DFT results

According to r2SCAN, an O vacancy with added F near the interface of Hf₀.₅Zr₀.₅O₂/SiO₂ on Si(001) (0.1 Å into the amorphous SiO2 from interface 2, the first interface of SiO2 with Hf0.5Zr0.5O2) (remark: one site in one model; shallow levels aren't counted) has a most stable charge state over the full Si bandgap of 1 e. At the r2SCAN level, an O vacancy with added Cl near the HfO₂/Si(001) interface (d = 0.3 Å from interface 1 (upper Si(001)/a-HfO₂ interface) into amorphous HfO₂) (remark: one site in one model; shallow levels aren't counted; the defect moves or rebonds away from this site; includes a wider rearrangement of the stack) shows a most stable charge state over the full Si bandgap of 1 e. At the TASK level, interstitial O near the interface of SiO2 on Si(001) (model 2) (0.0 Å into the Si from interface 1, bonded to 2 Si at charge 0) (remark: one site in one model; shallow levels aren't counted; the defect moves or rebonds away from this site) shows a most stable charge state over the full Si bandgap of 0.00 e. At the TASK level, a regular Hf atom (as a self-trapping site) near the interface of HfO2/nitrided SiO2 on Si(001) (second SiO₂/HfO₂ interface (3), 0.5 Å into the amorphous SiO₂, mixed site with 2 N and 3 O bonds) (remark: one site in one model; shallow levels aren't counted) shows a most stable charge state over the full Si bandgap of 0.00 e. According to r2SCAN, Si on Al's site near the interface of Al2O3 on Si(001) (lower Si(001)/a-Al₂O₃ interface (interface 2), 7.1 Å into the a-Al₂O₃, site bonded to 5 O) (remark: one site in one model; shallow levels aren't counted; includes a wider rearrangement of the stack) has a most stable charge state over the full Si bandgap of 1 e. At the HSE06 level, a substitutional As at the Si of a dangling bond backed by two N and one O, close to the interface between a Si₂N₂O overlayer and Si(001) (d_int = 3.4 Å (in a-Si₂N₂O, from interface #2)) (remark: one site in one model; shallow levels aren't counted) shows a most stable charge state over the full Si bandgap of 0.00 e. At the HISS level, a V_O carrying 2 extra H atoms near the Si₄O₅N₂/Si(001) heterointerface (z = 0.6 Å into Si, with z = 0 at interface 2) (remark: one site in one model; shallow levels aren't counted; a nearby site is lower; a lower state of another sort isn't counted) shows a most stable charge state over the full Si bandgap of 0.00 e.